Calculated properties

Crystal  System  Functional  Remark  Ir 4f7/2 binding energy (referenced to the Fermi level, calibrated to one measured line) [eV]  XPS chemical shift of Ir 4f7/2 from the substrate component [eV]  Initial-state contribution to the substrate-referenced iridium 4f7/2 binding-energy shift [eV]  Core-hole screening contribution to the Ir 4f7/2 BE shift relative to the substrate signal [eV]
Ir(111), with a quarter layer of O in fcc hollows (2×2)  surface Ir atom (bonded to 9 Ir, and to N of the adsorbate; 1.3 Å below the adsorbate-free surface's top heavy atom) beside intact adsorbed pyrrole, coverage 0.98 per nm²  r2SCAN ΔSCF on r2SCAN+rVV10 geometries  its lab check passed, but had no case like this; a bond of the surface opens  60.84  0.03  -0.09  0.12